Calculated properties

gas-phase adduct of Pt(CH3)2(CO) with SiH2Cl2 preceding oxidative addition to form PtH(SiHCl2)(CH3)2(CO), singlet / PW6B95-D3(BJ)//ωB97X-D3(BJ) (remark: not checked against measurements) / enthalpy relative to the separated reactants at 298 K: -46.7 kJ mol⁻¹
a-InGaO (In:Ga = 1:1), O atom (bonded to 2 In and 1 Ga; 2.83 Å from the defect) at an O vacancy with one H 4.3 Å away (charge -1; as H on metal; the missing O was bonded to 1 In and 2 Ga; the metals nearest to the vacant site are Ga at 1.6 Å, Ga at 1.7 Å, In at 1.8 Å, Ga at 2.7 Å and Ga at 4.2 Å) / LAK on r2SCAN geometries (remark: such values missed their lab check; a learned potential made the glass; metals trap two of the electrons, and in HSE06 such forms are almost never as stable as charge +1) / ¹⁷O C_Q: 4.18 MHz
one hydrogen atom introduced into the amorphous Ta50Si20N30 structure, mean over cells, no tunneling / PBEsol + harmonic transition-state theory on rescaled r2SCAN geometries and vibrations (remark: not checked against measurements; for H in metallic glasses such barriers are mostly above the measured ones; a learned potential made the glass; may be off by several orders of magnitude) / decadic logarithm of the 25 °C diffusion constant in m²/s: -22.8 / decadic logarithm of the 100 °C diffusion constant in m²/s: -19.5 / decadic logarithm of the 400 °C diffusion constant in m²/s: -13.5
reaction HCl* → Cl* + H* on Ni-terminated δ-Ni2Si(100) (axes b < a < c) precovered with 3.8 SiCl per nm², 1.05 nm² cell / rev-vdW-DF2 (remark: this method missed its lab check on clean surfaces' barriers; any barrier to entering the layer is left out) / energy of the activated complex relative to the reactant in the gas phase: -0.62 eV
bare Ru(0001), band of the N-H stretch of NH bonded to three Ru (one mode per cell) at the reacting site after the step NH2* → NH* + H* (earlier: NH2 is adsorbed alone), 1.0 nm² cell / rev-vdW-DF2 (remark: not checked against measurements; the product may have lower forms) / out-of-plane IR intensity per cell: 21 km/mol
10-cation-layer free-standing (110) slab of NaCl-type GaN (Fm-3m), 2×2 cell, with 5 H2O taken up on each face per 50 Å² cell / r2SCAN+rVV10 (remark: not checked against measurements) / energy above the bulk hexagonal wurtzite phase (P63mc) plus free H2O at 0 K: 497.5 meV per cation / polymorph energy of the parent crystal versus bulk wurtzite (P63mc): 867.8 meV per cation
Si(100)-(2×1), with one OH and one H on each dimer, and every OH on the same side of the row, then modified (OH replaced by F: 3.4 per nm²), recoil ejection of SiF from the surface, kick along the outward normal to the group SiF as a whole, which has 3 Si-Si bonds to the surface and whose Si lies 1.51 Å below the highest atom, 1.18 nm² cell at 0 K, one trajectory after a recoil of 8.666 eV / r2SCAN molecular dynamics / displacement of the most displaced slab atom as the departing SiF clears the surface: 1.10 Å
B1 MgO, Cu_Mg center, net spin 2 μB at charge +1 and 1 μB at charge 0 / DFT-r2SCAN (remark: such energies were too low in their lab check) / vertical optical emission energy, conduction band to defect, charge +1 before capture: 3.37 eV / vertical defect-to-conduction-band transition energy, initial charge 0: 5.52 eV / classical (Franck-Condon) emission energy for radiative hole capture at charge 0: 0.17 eV / E_abs for hole photoemission to the valence band from q = +1 (vertical): 2.32 eV
surface reaction SiH2I2_ad → SiH2I_ad + I_ad on Si-terminated WSi2(112) (tetragonal phase) in the presence of 12.9 coadsorbed O per nm², 1.24 nm² cell / harmonic transition-state theory on rev-vdW-DF2 (remark: this method missed its lab check on clean surfaces' barriers; the surface itself rearranges; it may split as it lands; may include a further rebuilding of the surface; only an estimate, as no saddle converged) / 200 °C forward rate constant, log10(k/s⁻¹): -3.9 / 300 °C forward rate constant, log10(k/s⁻¹): -0.9 / 400 °C forward rate constant, log10(k/s⁻¹): 1.2
the gas-phase oxidative addition MoHCp(CO)2 + H2 → MoH3Cp(CO)2 / transition-state theory with Eckart tunneling on ωB97M-V//ωB97X-D3(BJ) (remark: this method missed its lab check on rates; in ωB97M-V at 300 °C it's limited by collisions, so only an upper bound; overstated, as the saddle lies below the reactants; may be far slower at low pressure) / log10 k_HPL at 100 °C (k in cm³/molecule/s): -8.8 / log10 k_HPL at 200 °C (k in cm³/molecule/s): -8.8 / log10 k_HPL at 300 °C (k in cm³/molecule/s): -8.7 / log10 k_HPL at 400 °C (k in cm³/molecule/s): -8.7
the reaction AlH3(N(CH3)3)* → AlH3* + N(CH3)3* on Al-terminated θ-CuAl2(001) precovered with 1.1 hfac per nm², 1.83 nm² cell, hfac: hexafluoroacetylacetonate / RPBE//rev-vdW-DF2 (remark: the saddle has no imaginary mode on a rigid slab) / forward activation barrier from the adsorbed reactant: 1.01 eV / energy of the activated complex relative to the reactant in the gas phase: 0.01 eV
O vacancy with added H and Cl near the interface of SiO2 on Si0.75Ge0.25(001) strained to Si, 0.3 Å into the Si0.75Ge0.25 from interface 1 / DFT-HSE06 (remark: one site in one model; not checked against measurements) / energy to remove the bound H and Cl as free atoms at constant charge 0: 5.36 eV / binding energy (positive if bound) relative to a free H atom and a free Cl atom (Fermi level at the VBM of Si0.75Ge0.25): 5.36 eV / binding energy (positive if bound) relative to a free H atom and a free Cl atom (Fermi level at mid-gap of Si0.75Ge0.25): 5.36 eV / binding energy (positive if bound) relative to a free H atom and a free Cl atom (Fermi level at the CBM of Si0.75Ge0.25): 5.36 eV
ZrO2 in the monoclinic P21/c phase with cation-site fractions of 3.12% La and 3.12% Sc and a compensating O-site vacancy fraction of 1.56%, stress-free, one quasi-random Zr30LaScO63 cell / r2SCAN+rVV10 (remark: not checked against measurements) / energy difference from the polar Pca2_1 phase, E − E(Pca2_1): -21.1 meV per formula unit
thermal ALD cycle MoOCl4 → purge → SiH3CH3 → purge for Mo5Si3 on the Si-terminated (110) surface of Mo5Si3, doses: 10 Pa for 2 s then 100 Pa for 10 s, with 5 s purges / a mean-field microkinetic model on optB88-vdW//rev-vdW-DF2 (worse than guessing on published processes) (remark: this model missed its lab check; some by-products' volatility is assumed; saturation is unsure, as dense layers rebuild the surface; no growth of Mo5Si3, with solid C favoured; that may be false, as this functional puts deposition too far uphill; the amount may depend on the film's assumed reach) / net Mo GPC at 400 °C: 0.00 atoms/nm² / net Si GPC at 400 °C: 0.00 atoms/nm²
HfZrO4 (P2_1, #4), Ce_Hf center, an ordered alloy / r2SCAN with HSE06 band edges (remark: not checked against measurements) / ZPL position for hole capture by a center of charge -1: 3.70 eV / dFC (hole capture, initial charge state -1): 0.87 eV / mean phonon energy ħω for hole capture at q = -1: 74 meV / lower limit on the Huang–Rhys factor for hole capture by a center of charge -1: 11.8 / classical nonradiative hole-trapping barrier (defect charge -1 before capture): 2.29 eV / emission linewidth at 300 K for hole capture by the -1 charge state: 0.63 eV
clean (111) surface of iridium, band of the symmetric Mo-F stretch of F bonded to Ir and Mo (mixed with the skeletal bend at Mo bonded to five F and Ir; the higher in wavenumber of 2 such; one mode per cell) at the reacting site after the step MoF6 → MoF5* + F*, 1.0 nm² cell / DFT-PBEsol (remark: such values missed their lab check in r2SCAN+rVV10; the product may have lower forms) / ν̃_harm: 351 cm⁻¹
Mo(CO)3* → Mo(CO)2* + CO* on the Mo/Si-terminated tetragonal MoSi2(110) surface / rev-vdW-DF2 (remark: this method missed its lab check; no saddle, and the path may rise further) / E_max(proposed path) − E(adsorbed reactant): 0.59 eV
HfS2:Cl (space group P-3m1) with Cl substituting 1.04% of S, [Cl_S] = 3.1×10²⁰ cm⁻³, bulk layered crystal, periodic array of neutral dopants, at the undoped r2SCAN+rVV10 lattice, no spin-orbit coupling / r2SCAN on r2SCAN+rVV10 geometries (remark: the same calculation in HSE06 missed its lab check) / computed ΔEg (undoped host, same electron density, jellium background): 0.006 eV / conductivity effective mass of the undoped host with an equal electron concentration in jellium: 0.668 m_0 / unscreened plasma energy Ep of the undoped host with an equal conduction-electron density on a uniform positive background: 0.800 eV
baddeleyite-type HfO2, Mg_Hf-Sn_Hf complex, in its lowest form at each charge / DD-r2SCAN (remark: its two charges lie on unlike sites or axes; not checked against measurements) / trap level Et − Ev (0/2-): 1.80 eV / pressure coefficient of ε(0/-2) − EV: 12 meV/GPa / pressure dependence of the (0/-2) level depth below EC, d(EC − ET)/dP: -4 meV/GPa
amorphous InGaZnO4 (cooled at 3 K/ps), O atom (bonded to 2 In and 1 Zn; 3.64 Å from the defect) at an O vacancy with one H 2.3 Å away (charge -1; as H on metal; the missing O was bonded to 2 In and 1 Ga; the metals nearest to the vacant site are Ga at 1.4 Å, In at 1.8 Å, In at 2.2 Å, Ga at 3.3 Å and Zn at 3.5 Å) / DFT-r2SCAN (remark: not checked against measurements; a learned potential made the glass; metals trap two of the electrons, and in HSE06 such forms are almost never as stable as charge +1; without the cell's charged background, about 0.2 eV higher per unit of positive charge; with the core hole its sign may differ) / ΔEB(O 1s, initial state) with respect to the pristine-film O average: -0.47 eV / initial-state O 1s core-level shift (CLS) from the same atom's binding energy in the pristine structure: -0.02 eV
monolayer of MoS2, then modified (S replaced by O: 0.7 per nm²), recoil ejection of MoO from the surface, kick along the outward normal to the group MoO as a whole with ligands that it shared with its neighbours, which has 5 Mo-S and 2 O-Mo bonds to the surface and whose Mo lies 1.63 Å below the highest atom, 1.40 nm² cell at 0 K / r2SCAN molecular dynamics (remark: not checked against measurements; it probably has to squeeze past another atom; the threshold for a recoil of one of its atoms alone could be quite different) / threshold recoil energy Eth: 18.7 eV / recoil threshold energy normalised by the frozen-atom removal energy: 1.23
SnS-structured monolayer SnSiSeTe with Si and Se uppermost and Sn and Te lowermost, in a form with the cell's two metals shifted opposite ways, on the polar form's lattice / DFT-r2SCAN (remark: not checked against measurements; the gap closes away from the polar form, so it's sensitive to the k-mesh) / relative energy E_rel with the polar configuration as reference: 207.32 meV per 4-atom cell
α-cristobalite SiO2(101) surface with 4.9 single silanol groups per nm², O atom (in C2H7O3Si; bonded to O and Si) of the adsorbed product of the step O-SiHMe2* + O3 → O-SiMe2(OOOH)* (earlier: SiH2Me2 binds at O-H and loses H as H2), coverage 0.61 per nm² / r2SCAN+rVV10 (remark: the product may have lower forms) / d_O-O: 1.45 Å / O-Si bond distance: 1.68 Å / Δz above the uppermost heavy atom of the adsorbate-free surface: 2.1 Å
θ-Al2O3 (C2/m, #12), N_O-N_O complex, charge -1, spin 1/2, on the O site with 3 Al at a mean 1.79 Å and the O site with 3 Al at a mean 1.79 Å, about C2h symmetry, nucleus: O with 3 Al at 1.78 to 1.87 Å, 2.92 Å from the atom with the most spin, mean of 4 alike / r2SCAN on HSE06 geometries (remark: this charge is never the stable one) / CQ(¹⁷O): 2.83 MHz / local spin population from Voronoi analysis: 0.006 electrons